With harmonic transition-state theory on optB88-vdW//rev-vdW-DF2, we obtain for the SiH3CH3* → SiH2CH3* + H* step on Si-terminated CoSi2(111) at an acetylacetonate (acac) precoverage of 3.4 nm⁻² (1.49 nm² cell, acac: acetylacetonate) (remark: the same calculation in rev-vdW-DF2 missed its lab check on clean surfaces' barriers; the surface itself rearranges; the layer has a lower arrangement that the search missed; the reactant is unbound in this method, so this means little) a 200 °C forward rate constant, log10(k/s⁻¹) of 3.6, a 300 °C forward rate constant, log10(k/s⁻¹) of 4.8 and a 400 °C forward rate constant, log10(k/s⁻¹) of 5.7.
With r²SCAN on HSE06 geometries, we obtain for Sc on Si's site next to vanadium (V, which isn't a vacancy) on Si's site in 4H-SiC in P63mc (4H polytype, charge -1, spin 1/2, on the quasi-cubic site of Si and the quasi-cubic site of Si, about C1 symmetry, nucleus: Si with 4 C at 1.83 to 1.91 Å, 3.09 Å from the atom with the most spin) a spin density integrated over the atom's Voronoi cell of 0.008 electrons.
With DD-r²SCAN, we obtain for Zr on Hf's site in HfO2 in Pca21 (net spin 0 μB at charge 0 and 1 μB at charge -1) (remark: from an extrapolated curve; such values missed their lab check) an energy released on relaxing charge state -1 from the equilibrium geometry of charge state 0 to its own of 0.82 eV and a mean number of phonons emitted (Huang–Rhys factor) on relaxing in charge state -1 from the charge 0 geometry of 18.
Calculations on the etch step (*N)2(*NH)Ge(NH2) + HF(g) + H2O(g) → (*N)2(*NH)GeF + H2O(g) + NH3(g) (HF replacing NH2, with H2O as the proton's relay; Ge in place of the reacting Si atom) on β-Si3N4(0001) with NH2 and NH coverages of 6.0 and 6.0 nm⁻² (computational cell spanning 1.50 nm² in the surface plane) with rev-vdW-DF2//r²SCAN+rVV10 (remark: r2SCAN+rVV10 missed its lab check on barriers) yield an E_act (adsorbed reactants → TS) of 0.88 eV.
With G0W0@ωB97X-D3(BJ)//ωB97X-D3(BJ), we obtain for gaseous SiH3(dmae) (name: (2-dimethylaminoethoxy)silane) an ionization energy of occupied level 7, counted from the highest, degenerate levels grouped of 13.6 eV, an ionization energy of occupied level 8, counted from the highest, degenerate levels grouped of 14.4 eV, an ionization energy of occupied level 9, counted from the highest, degenerate levels grouped of 14.6 eV, an ionization energy of occupied level 10, counted from the highest, degenerate levels grouped of 15.0 eV, an ionization energy of occupied level 11, counted from the highest, degenerate levels grouped of 15.3 eV and an ionization energy of occupied level 12, counted from the highest, degenerate levels grouped of 16.0 eV.
Calculations on a beryllium-on-gallium substitution adjacent to a calcium-on-gallium substitution in wurtzite GaN in P6_3mc, hexagonal (total magnetic moment 1 μB for q = +1 and 0 μB for q = 0) with r2SCAN (remark: one charge would lose its carrier to a band; such values missed their lab check) yield a 1D effective phonon energy ħΩ, charge +1, +1/0 CCD of 42 meV, an energy released on relaxing charge state 0 from the equilibrium geometry of charge state +1 to its own of 0.94 eV, a mean number of phonons emitted (Huang–Rhys factor) on relaxing in charge state 0 from the charge +1 geometry of 21, a 1D effective phonon energy ħΩ, charge 0, +1/0 CCD of 42 meV and an emission FWHM at 0 K for electron capture in charge state +1 of 0.54 eV.
With ωB97M-V//ωB97X-D3(BJ), we obtain for gaseous AsH(NEtMe)2 (name: bis(ethylmethylamino)arsine) an energy change of the cation on relaxation from the neutral geometry of -0.48 eV.
With rev-vdW-DF2 on r²SCAN+rVV10 geometries, we obtain for the reaction Si-C + HCl → Si-Cl + H-C of one molecule with one Si-C bond in H-free a-SiO_xC_y with 9 at.% C (cell composition Si42C10O64) (for a single site chosen for its low-energy transition state, bond length 1.88 Å, the Si under attack bound to 2 O and 2 C and the departing C to 4 Si, Si–C–Si angles to the bond 87°, 109° and 139°) (remark: the same calculation in r2SCAN+rVV10 missed its lab check on reaction energies; the glass is a bond-switching model) a net reaction energy E_rxn (reference: molecule in vacuum and empty glass matrix, negative values favorable) of 0.78 eV.
With LC-ωPBE-D3(BJ)/SMD//B3LYP-D4 with no outer waters and a literature proton hydration energy, we obtain for the acid dissociation [As(C3H3O4)(OH)2] ⇌ [As(C3H2O4)(OH)2]⁻ + H⁺ in water (ligand, in any protonation state: malonate) (remark: the same calculation in ωB97M-V/SMD missed its lab check; the method's mean absolute error on like measurements is 4.1 log units) an acid ionization constant (pK_a) at 25 °C of 8.2.
With r²SCAN+rVV10, we obtain for one Pb atom on free-standing graphene with a divacancy whose 4 rim atoms are replaced by O (at the transition state for passing through) (remark: the spin state depends on the k-mesh; the highest hop lies on one face, not in the crossing) a Hirshfeld magnetic moment of Pb of 0.01 Bohr magnetons and a total spin magnetic moment of 0.0 Bohr magnetons.
Calculations on an O atom (neighbours In at 2.15 Å (which has 5 O), In at 2.21 Å (5 O), In at 2.28 Å (5 O), In at 2.28 Å (5 O)) in amorphous InGaZnO4 of low density (5.53 g/cm³) (defect-free, quenched sample 8, 1 eV broadening, energy scale calibrated to ZnO's measured peak) with LAK with a full core hole on r²SCAN geometries (remark: not checked against measurements; a learned potential made the glass) yield a σ_peak (O K-edge absorption, 1st of 3 peaks) of 0.86 Mb, an O K-edge XAS peak cross-section (peak 2 of 3) of 0.75 Mb and a photoabsorption cross-section σ at the 3rd of 3 O K-edge peaks of 0.48 Mb.
With r2SCAN, we obtain for O on As's site next to interstitial H in zinc-blende AlAs in F-43m (charge +2, Cs symmetry, local vibrational mode: the 2nd highest of 7, a bend or wag of H across its bond to O) a mode frequency (harmonic) of 1082 1/cm, a harmonic wavenumber for a supercell of 64 lattice sites with single-k-point sampling of 1088 1/cm, a harmonic frequency with the defect's H replaced by D of 790 1/cm and a harmonic vibrational frequency with ¹⁸O substituted for ¹⁶O at the defect O atom of 1079 1/cm.
With B2GP-PLYP-D3(BJ)//ωB97X-D3(BJ), we obtain for the gas-phase dissociative electron attachment e⁻ + TiPh(OMe)3 → Ti(OMe)3 + Ph⁻ (remark: not checked against measurements) a 0 K thermochemical limit for the reaction of 1.99 eV.
With PBEsol, we obtain for the band of the C-H stretch of CH3 bonded to N (the lower in wavenumber of 2 such; 4 modes per cell) at the reacting site after the step O-SiMe3* + Sn(NMe2)4 → O-Sn(NMe2)3* + SiMe3(NMe2) (earlier: SiMe3(NMe2) binds at O-H and loses NMe2 as HNMe2) on α-cristobalite SiO2(101) with a single-silanol density of 4.9 nm⁻² (cell covering 1.6 square nanometres) (remark: not checked against measurements; the product may have lower forms) a per-cell infrared absorption intensity for light polarized normal to the surface of 48 km/mol.
With HSE06 ΔSCF on r²SCAN geometries, we obtain for a Ga atom (neighbours O at 1.83, 1.85 and 1.90 Å; H at 1.58 Å; nearest metal Ga at 3.01 Å; 1.58 Å from the defect) at an O vacancy holding two H (charge 0; as two H on metals; the missing O was bonded to 2 In and 2 Ga; nearest metals Ga at 2.0 Å, Ga at 2.0 Å, In at 2.6 Å, In at 2.6 Å and Ga at 3.5 Å) in In-Ga-O in the amorphous phase (In:Ga at. ratio 2:1) (remark: not checked against measurements; a learned potential made the glass) a Ga 2p binding energy relative to the average for gallium in the defect-free film of 0.28 eV.
Calculations on the reaction Zr* + 4 F* + iPrOH(g) → Zr vacancy + ZrF3(OiPr)(g) + HF(g) at a top Zr atom (originally bonded to 6 F) on β-ZrF4 (100) surface (simulation cell with a 1.54 nm² cross-section parallel to the surface) with RPBE//r²SCAN+rVV10 (remark: r2SCAN+rVV10 missed its lab check on which materials etch) yield an overall ΔE per removed atom of 1.06 eV.
With PW6B95-D3(BJ)//ωB97X-D3(BJ), we obtain for the gas-phase reaction Mo(cyclo[CH2CHCHCHCHCHCH])(CO)2 + Si(OH)(CH3)(OSiH3)2 → MoH(cyclo[CH2CHCHCHCHCHCH])(OSi(CH3)(OSiH3)2)(CO)2 (second reactant: a molecular model of a silanol beside a methyl; surface modeled: a low-k organosilicate) (remark: not checked against measurements; the path may end in a higher isomer of the product) a reaction enthalpy ΔH_r (298 K) of -76.0 kJ/mol.
With r2SCAN, we obtain for an In atom (with a share of the trapped electrons; neighbours O at 2.12, 2.19, 2.21 and 2.49 Å; nearest metal In at 2.70 Å; 3.76 Å from the defect) at interstitial H (charge -1; as a hydroxyl; nearest metals Ga at 2.4 Å, Ga at 2.5 Å, In at 2.6 Å, Ga at 2.8 Å and In at 3.2 Å) in amorphous indium gallium zinc oxide with an atomic ratio of In:Ga:Zn = 2:3:1 (remark: a learned potential made the glass; the structure isn't a minimum in HSE06; metals trap two of the electrons, and in HSE06 such forms are almost never as stable as charge +1) a s-electron gain inside the atomic sphere vs. the same atom with no defect of 0.13.
With ωB97M-V/SMD//B3LYP-D4, we obtain for aqueous-phase scission of the silicon–germanium bond in SiH2(GeH3)-GeH3 (a molecular model for SiGe) by the HF2⁻ ion (associative pathway, 4 additional explicit waters, etchant concentration 1 mol/L) (remark: this method missed its lab check; no saddle was found, so a constrained structure stands in for it; in ωB97M-V/SMD it lies below a neighboring minimum, so is no barrier from that side) a ΔG‡(TS2) with respect to the separated reactants for Si–Ge bond scission at 25 °C of 73.9 kJ/mol.
With LAK on r²SCAN geometries, we obtain for Cd-doped GaP (F-43m, 7.7×10²⁰ cm⁻³, 3.12% of Ga sites substituted) (non-SOC calculation, ordered array of neutral impurities, host at its undoped r2SCAN lattice constants) (remark: not checked against measurements) a depth of the Fermi level below the VBM of 0.185 eV and a conduction band edge energy measured from the Fermi level of 2.356 eV.
Calculations on water attack on cluster-modeled HfO2 (Hf(OH)F2-OHf(OH)3) with Hf-O bond rupture in aqueous solution (hydrolysis in pure water, 3 additional explicit water molecules) with ωB97M-V/SMD//B3LYP-D4 (remark: this method missed its lab check; the change with temperature is unreliable; the metal has fewer neighbors than in many solids, so may react far more easily than its film; the metal may hold too few waters; ωB97M-V's barriers on metals are below measured ones; forms with a further bridge, which can be much lower, were left out) yield a largest free energy barrier at 80 °C measured from the reactants or any preceding minimum of 63.8 kJ/mol, a base-10 logarithm of the per-bond Eyring rate (s⁻¹) in neat water at 80 °C of 3.4, a largest free energy barrier at 160 °C measured from the reactants or any preceding minimum of 65.4 kJ/mol and a base-10 logarithm of the per-bond Eyring rate (s⁻¹) in neat water at 160 °C of 5.1.
With r2SCAN, we obtain for a nitrogen-on-oxygen substitution adjacent to an yttrium-on-aluminum substitution in α-Al2O3 (most stable geometry for each charge state) (remark: not checked against measurements) an Ω_rel at q = 0 of 15.5 Å³.
Calculations on thermal ALD of Ti5Si3 on Si/Ti-terminated Ti5Si3(0001) from Ti(CH3CH(CH3)O)4, then SiH4 (doses: 10 Pa for 2 s then 100 Pa for 10 s, with 5 s purges) with a mean-field microkinetic model on rev-vdW-DF2 (worse than guessing on published processes) (remark: this model missed its lab check; the model has no sink for the precursor's carbon, so any that stays limits growth; no growth of Ti5Si3; that may be false, as this functional puts deposition too far uphill) yield a net GPC (Si, 200 °C) of 0.00 atoms/nm² and a net GPC (Ti, 200 °C) of 0.00 atoms/nm².
Calculations on a surface Cu atom (bonded to 9 Cu, and to Sb of the adsorbate; level with the adsorbate-free surface's top heavy atom) beside reacted SbH3 (split into H2Sb (on Cu) and H (on Cu)) on adsorbate-free Cu(111) (adsorption density 1.14 nm⁻²) with r²SCAN ΔSCF on r²SCAN+rVV10 geometries (remark: its lab check passed, but had no case like this; other products may be lower) yield a BE(Cu 2p3/2) relative to the Fermi edge with single-line experimental calibration of 932.91 eV, a Cu 2p3/2 BE shift from the substrate signal of 0.10 eV, an initial-state term of ΔE_B(Cu 2p3/2) relative to the substrate line of 0.16 eV and a relaxation contribution to the Cu 2p3/2 chemical shift with respect to the substrate peak of -0.06 eV.
With HSE06 ΔSCF on r²SCAN geometries, we obtain for an O atom (neighbours Zn at 1.86 Å (which has 3 O), Ga at 1.87 Å (4 O), Ga at 1.89 Å (4 O); 3.33 Å from the defect) at an O vacancy (charge +2; the missing O was bonded to 2 In and 1 Ga; nearest metals In at 2.3 Å, In at 2.3 Å, Ga at 3.2 Å, Ga at 3.3 Å and Ga at 3.3 Å) in amorphous In-Ga-Zn oxide (In:Ga:Zn = 1:1:2) (remark: not checked against measurements; a learned potential made the glass; includes a lasting rearrangement of the glass; without the cell's charged background, about 0.2 eV higher per unit of positive charge) an O 1s binding energy relative to the average for oxygen in the defect-free film of 1.03 eV.
Calculations on the ligand transfer F* + SiHCl(CH3)2 → Cl* + SiHF(CH3)2, which hands Cl to a top In atom (originally bonded to 3 O and 3 F) on F-covered bixbyite In2O3(111) with 3.4 F atoms per nm² (simulation cell with a 1.78 nm² cross-section parallel to the surface) with ωB97M-V//r²SCAN+rVV10 (remark: not checked against measurements; the reagent may bind far more strongly at the surface's O) yield a reactant adsorption energy before reaction (negative means binding) of -0.53 eV.
With HISS, we obtain for Si dangling bond back-bonded to two Si and one O near the HfSiO4/Si(001) interface (0.7 Å into the Si from interface 1, the upper (001) face of Si against HfSiO4, total charge 0, reaction: Si-H + HCl → Si-Cl + H2) (remark: one path at one site in one model; the products have a lower arrangement; not checked against measurements) an energy of the final configuration relative to an isolated uncharged passivated centre and one HCl molecule in vacuum of 0.37 eV.
With PBEsol ΔSCF on r²SCAN+rVV10 geometries, we obtain for a Cl atom (in Cl4Ta; bonded to Ta, and to 2 Ru of the surface) of reacted TaCl5 (split into Cl4Ta (on Al and Ru) and Cl (on Al and Ru)) on bare, unpassivated (110) RuAl (adsorption density 1.00 nm⁻²) (remark: not checked against measurements; other products may be lower) a ΔE_B(Cl 2p3/2) + Φ(adsorbate-free surface), relative to the average over 5 Cl bonded to Ta in gaseous TaCl5 of -2.33 eV.
With RPBE//rev-vdW-DF2, we obtain for the reaction Rh(C2H4)2(acac)* → Rh(C2H4)2* + acac* on Rh(111) precovered with 1.3 acac per nm² (1.57 nm² cell, acac: acetylacetonate) a transition-state destabilization relative to the clean surface, both energies referenced to the gas (positive = less stable) of 0.75 eV.
Calculations on an intermediate in the gas-phase formation of Sc(CH3)Br2 and In(CH3)2Br from ScBr3 and In(CH3)3 via ligand exchange (spin singlet, original and newly formed bonds coexisting) with ωB97X-D3(BJ) yield an In–Br separation for the bond created by the reaction of 2.74 Å and an In-Br Mayer bond order (bond formed by the reaction) of 0.32.
Calculations on TS3 of aqueous Si-Ge bond cleavage in SiH(GeH3)2-GeH3 (a SiGe cluster model) by OH⁻ with N(CH3)4⁺ (3 further explicit waters, etchant at 1 mol/L, its parts already together, associative path; at this point: H transfer) with ωB97M-V/SMD//B3LYP-D4 yield an IAO partial charge of the central Si of 0.75 e and an IAO charge on the leaving Ge of -0.11 e.
With spin-polarized r²SCAN+rVV10 on geometries relaxed without spin, we obtain for a shorted capacitor of polar (Pca21) Hf0.5Zr0.5O2 (001) between O-ended RuO2(100) electrodes (8 cation planes thick, ordered alloy, rutile RuO2 strained to fit the film, abrupt single-domain model, polarization counted from cubic fluorite, with 1/2 N added for each outermost cation at its top interface, at the top electrode) (remark: the same calculation in r2SCAN+rVV10 missed its lab check; sensitive to spin; includes any change in the interface's bonding) a change in the interfacial barrier E_C − E_F on ferroelectric switching (P away from minus toward the electrode) of 0.09 eV.